First-principles data

crystal & space group & system & theory & remark & computed band gap [eV] \\
\hline
AsCl3 & R-3 & at 6 GPa & HSE06+D3 & - & 4.18 \\
Y₃Ru₂In & P4/mmm, No. 123 & +1% axial strain in the [100] direction & HSEsol & - & 0.00 \\
NbFeAs & P-62m, No. 189 & - & HISS & not the ground state & 0.00 \\
Ti₄W₅ & P-3m1, No. 164 & (10-10) plane strained biaxially by -1% & HSE06 & - & 0.00 \\
KInSe & Cmcm, No. 63 & - & PBEsol & - & 0.00 \\
Sr₂BiTaO₆ & C2/m, No. 12 & - & HSE06@PBE & - & 3.51 \\
LiIn₂AsS₂ & I-4m2, No. 119 & - & optB88-vdW & - & 0.53 \\
RbPbGeO3F & P-6m2 & - & TASK & - & 4.53 \\